Computed values

Compound; Symmetry; System; Theory; Remark; Result
amorphous In-Zn oxide (In:Zn = 1:1); -; "O atom (bonded to 3 In and 1 Zn; 2.70 Å from the defect) at an O vacancy holding two H (charge 0; as two H on metals; the missing O was bonded to 3 In and 1 Zn; nearest metals Zn at 1.9 Å, In at 2.1 Å, In at 2.2 Å, In at 2.8 Å and In at 3.0 Å)"; HSE06 on r2SCAN geometries; "such values missed their lab check; a learned potential made the glass"; ¹⁷O quadrupolar coupling constant C_Q -2.51 MHz
C; Fd-3m; Mg on C's site next to interstitial C, in its lowest form at each charge; DD-r2SCAN; -; "relaxation volume at charge -1, Fermi level at the top of the valence band 19.3 Å³; relaxation volume (charge state -1, electron reservoir at the CBM) 18.5 Å³; minimum dE_f/dε over defect orientations for biaxial tensile strain in the (001) plane, q = -1, E_F at the VBM -1216 meV/%; biaxial strain coefficient of the defect formation energy ((001) plane, tensile positive), highest value over all orientations, charge state -1, Fermi energy at the valence-band edge -600 meV/%; strain derivative of the defect formation energy for uniaxial stress along [110] (tensile strain positive), charge state -1, E_F at the VBM, minimum over defect orientations -661 meV/%; upper limit over orientations of the formation energy vs. tensile strain slope, uniaxial stress along [110], charge -1, Fermi energy at the valence band edge -237 meV/%"
quartz (SiO2); P3_221, #154; S-vacancy pair (S_O–Vac_O), charge +1, spin 1/2, about C1 symmetry, nucleus: O with 2 Si at 1.61 to 1.62 Å, 3.19 Å from the atom with the most spin; r2SCAN on HSE06 geometries; "this charge is never the stable one; in a test radical the isotropic part was over 25% off the all-electron value"; "isotropic hyperfine interaction with the oxygen-17 nucleus -15.2 MHz; A_dip(¹⁷O) (A∥ = A_iso + 2A_dip) -1.98 MHz"
interstitial potassium near the Si4O5N2/Si(001) heterointerface; -; 0.3 Å into the Si from interface 2, bonded to 1 H + 2 N + 6 O at charge +1, bonded to 1 H + 2 N + 2 O + 2 Si at charge -1; HSE06 hybrid DFT; one site in one model; "spin-only total magnetic moment of the supercell, charge state -1 0.00 Bohr magnetons; shortest bond distance from the K atom, to a neighbouring O, charge state -1 2.587 Å; partial charge of the potassium atom from intrinsic atomic orbitals, charge state -1 0.83 e"
β-Si3N4(0001) with 6.0 NH2 and 6.0 NH per nm²; -; reaction N-H* + SiMe2Cl2 → N-SiMe2Cl* + HCl (first ligand exchange), 1.50 nm² cell; r2SCAN+rVV10; "not checked against measurements; other bonds change too"; "E(separated products) − E(separated reactants) 0.06 eV; reaction energy ΔE_r before product desorption, referenced to the separated reactants -1.02 eV; energy change on desorption of the product molecule (adsorbed → gas) 1.08 eV"
WS2; -; recoiling W atom, 2H polytype, bonded to 6 S, 150-atom cell at 0 K, at r2SCAN+rVV10's lattice, kicked along [-0.32 1 -0.68 -0.47], 16° from pointing at a bonded neighbour, on a line that passes 0.7 Å from the S atom 2.3 Å ahead, one trajectory after a recoil of 18.8 eV; r2SCAN meta-GGA; not checked against measurements; stored energy of the relaxed damage 9.55 eV
ferroelectric orthorhombic HfO2; -; C-La pair (C_O–La_Hf), charge 0, spin 1/2, on the O site with 4 Hf at a mean 2.18 Å, about C1 symmetry, nucleus: O with 4 Hf at 2.13 to 2.40 Å, 2.52 Å from the atom with the most spin; r2SCAN on HSE06 geometries; "the electron may be partly the host's own; in a test radical the isotropic part was over 25% off the all-electron value"; "isotropic hyperfine interaction with the oxygen-17 nucleus -25.1 MHz; A_dip(¹⁷O) (A∥ = A_iso + 2A_dip) -8.16 MHz"
wurtzite GaN; P6_3mc, #186; Li-Sc pair (Li_Ga–Sc_Ga), charge 0, spin 1, about Cs symmetry, nucleus: Ga with 4 N at 1.93 to 1.95 Å, 1.95 Å from the atom with the most spin, mean of 2 alike; HSE06 hybrid DFT; the isotropic part lacks core polarization; "⁶⁹Ga isotropic hyperfine coupling -50.8 MHz; anisotropic part (A∥ − a_iso)/2 of the ⁶⁹Ga hyperfine interaction 0.53 MHz"